Computed values

orthorhombic carbon disulfide (Cmce) was studied in DFT-LDA (remark: doubtful: it relaxed to a cell whose proportions differ from the given one's by over 8%), where its directionally averaged hole effective mass (harmonic mean) equals 0.976 m₀.